First-principles data

[DFT-PBEsol] Zn substituting for Si at the Σ11 (113)[1-10] symmetric tilt grain boundary in fluorite CoSi2, one solute atom per 0.94 nm² (remark: not checked against measurements): segregation energy from a substitutional site in bulk CoSi2 (negative if bound) (most stable site) = -0.97 eV
[DFT-r2SCAN] Cl incorporated on the Si sublattice where Si-terminated CoSi2(111) meets N-terminated WC-type TaN(0001) in a coincidence lattice, solute at the most compressed of the Si sites, 0.86 nm² of interface per solute, matching 7:12 surface unit cells, rotated 10.9°, TaN at -2.2% and -2.2% strain (remark: not checked against measurements; an idealized interface, with no sites tried inside the TaN; a lower structure may exist; the clean interface may be only metastable; the solute relaxes over 1 Å off that site): segregation energy from a substitutional site in bulk CoSi2 (negative if bound) = 0.91 eV
[DFT-r2SCAN] S substituting for Co at the coincidence interface of Si-terminated CoSi2(111) with bcc Ta(110), substituting on the most compressed Co site, one solute atom per 1.22 nm², matched at 5:8 surface cells, rotated by 24.7°, Ta strained by 0.5% and -1.5% (remark: not checked against measurements; an idealized interface, with no sites tried inside the Ta): segregation energy from a substitutional site in bulk CoSi2 (negative if bound) = 1.03 eV
[DFT-r2SCAN] Si substituting for Co at the coincidence interface of Si-terminated CoSi2(111) with Ru(0001), substituting on the most compressed Co site, one antisite atom per 0.86 nm², matched at 7:13 surface cells, rotated by 5.2°, Ru strained by 2% and 2% (remark: not checked against measurements; an idealized interface, with no sites tried inside the Ru): segregation energy from a substitutional site in bulk CoSi2 (negative if bound) = -0.01 eV
[DFT-r2SCAN] S substituting for Si at the coincidence interface of Si-terminated CoSi2(111) with β-Si3N4(0001), one solute atom per 0.49 nm², matched at 4:1 surface cells, rotated by 0°, Si3N4 strained by -1.2% and -1.2% (remark: not checked against measurements; an idealized interface, with no sites tried inside the Si3N4): segregation energy from a substitutional site in bulk CoSi2 (negative if bound) (most stable site) = -0.06 eV
[DFT-r2SCAN] Si substituting for Co at the coincidence interface of Si-terminated CoSi2(111) with N-terminated wurtzite AlN(000-1), antisite coverage of 1 per 1.10 nm², lattice matching 9:13 (surface cells), θ = 13.9°, ε(AlN) = 0.7%, 0.7% (remark: not checked against measurements; an idealized interface, with no sites tried inside the AlN): segregation energy from a substitutional site in bulk CoSi2 (negative if bound) (most stable site) = -0.74 eV
[DFT-r2SCAN] carbon substituted for silicon at the coincidence interface joining the silicon-terminated (111) faces of CoSi2 and 3C-SiC, one solute per 1.10 nm² of interface, lattice-matched at 9:13 surface cells with a 13.9° twist, mismatch strain of 1.5% and 1.5% taken up by SiC (remark: not checked against measurements; an idealized interface, with no sites tried inside the SiC): segregation energy from a substitutional site in bulk CoSi2 (negative if bound) (most stable site) = -1.72 eV
[r2SCAN+rVV10] S substituting for Si at the coincidence interface of Si-terminated CoSi2(111) with two sheets of graphene, substituting on the most open Si site, one solute atom per 1.10 nm², matched at 3:7 surface cells, rotated by 10.9°, graphene strained by 0.1% and 0.1% (remark: not checked against measurements; an idealized interface, with no sites tried inside the graphene): segregation energy from a substitutional site in bulk CoSi2 (negative if bound) = -1.92 eV
[DFT-r2SCAN] Co replacing Si at the coincidence-lattice interface between Ti(0001) and Si-terminated CoSi2(111), substituting on the most open Si site, one antisite atom per 0.86 nm², matched at 7:12 surface cells, rotated by 10.9°, Ti strained by -2.2% and -2.2% (remark: not checked against measurements; an idealized interface, with no sites tried inside the Ti; the partner has distorted; the host has moments that may be an artifact; the interface was relaxed in a higher electronic state): segregation energy from a substitutional site in bulk CoSi2 (negative if bound) = -0.13 eV